Crystal, Symmetry, Theory, Remark, ΔE_f [eV/atom]
orthorhombic Sc₄GeSe₃, "Cmmm, orthorhombic", MS2, doubtful: it includes the strain energy of another functional's geometry, -1.54
C12H18Cd2Cl4N6S2, P-1, vdW-DF3-opt2, doubtful: it includes the strain energy of another functional's geometry, -0.25
orthorhombic PbCu₂Te₃, "Imm2, orthorhombic", DFT-HSE06, -, -0.18
NaAgF2, Pmma, vdW-DF3-opt2, -, -1.85
tetragonal Al₂BiLaO₆, "P4/mmm, tetragonal", SevenNet-0 (machine-learned potential), -, -2.69
trigonal Mo₂VSn₂Se₁₀, "P3̄m1, trigonal", MS-B86bl, doubtful: it includes the strain energy of another functional's geometry, -0.27
PbCdSeTe, P3m1, DFT-r2SCAN, -, -0.48
delafossite AgScO2, R-3m, RPA@r2SCAN, -, -2.49
CdInSbTe, R3m, DFT-r2SCAN, -, -0.39
orthorhombic Al₂In₂SbAs₃, "Cmmm, orthorhombic", PET-MAD-S 1.6 (machine-learned potential), -, -0.10
cubic GaTi₇N₂, "Fm3̄m, cubic", rMS-RPBEl, -, -0.83
orthorhombic Sn₇Ni₂La₃, "Cmmm, orthorhombic", GAM, doubtful: it includes the strain energy of another functional's geometry, -0.49